DFT results

Compound  Space group  System  Functional  Remark  Result
CdI2-type SiS₂  -  at 4.5 GPa  rev-vdW-DF2  -  lowest optical phonon at the zone centre (negative if imaginary) 248.4 cm⁻¹; mean lattice thermal conductivity at 300 K 30.38 W/(m K); lattice thermal conductivity across the c axis at 300 K 40.83 W/(m K); lattice thermal conductivity along the c axis at 300 K 9.468 W/(m K); mean lattice thermal conductivity at 300 K with a single isotope of each element 31.01 W/(m K)
AlGaNP  #160  -  HSE06 hybrid DFT  -  calculated band gap 0.00 eV
In₄PAsSb₂  #111  -  r2SCAN meta-GGA  -  elastic constant C44 33.36 GPa; Poisson's ratio (Hill average) 0.285; Vickers hardness (empirical estimate) 3.912 GPa; longitudinal speed of sound in a polycrystal 3.988 km/s; transverse speed of sound in a polycrystal 2.187 km/s; elastic Debye temperature 231.1 K
strontium lanthanum copper silicide (SrLaCu₄Si₄)  #65  -  GGA-PBEsol  -  bulk modulus 106 GPa
intermetallic TaNbCu₃Al₃  #99  +3% biaxial strain in the (001) plane, other dimensions held  r2SCAN meta-GGA  -  mean distance to the nearest neighbour 2.669 Å; shortest distance from Cu to its first shell of neighbours 2.574 Å; longest distance from Cu to its first shell of neighbours 2.984 Å
intermetallic TaPd₆Sn  #123  -  HISS  -  lowest optical phonon at the zone centre (negative if imaginary) 91.70 cm⁻¹
cesium sodium lanthanum iodide (CsNa₂LaI₆)  #146  -  HSE06+BSE  doubtful  binding energy of the lowest direct exciton 1.322 eV; energy of the lowest bright exciton 3.181 eV; refractive index at 589 nm with excitons 2.075
yttrium copper zinc silicide (Y₃CuZn₃Si₂)  #189  -  HSE06 hybrid DFT  -  calculated band gap 0.00 eV